Computed values

polar orthorhombic (Pca21) Hf0.5Zr0.5O2 with Se on 3.12% of the anion sites, cell and ions relaxed to zero stress, single Hf<sub>16</sub>Zr<sub>16</sub>O<sub>62</sub>Se<sub>2</sub> SQS cell by DFT-LDA (remark: not checked against measurements) => orientationally averaged ε<sub>∞</sub> 5.71